DFT-PBEsol predicts that Ca₂Ni₃Au (R-3m) has a bulk modulus of 105 GPa.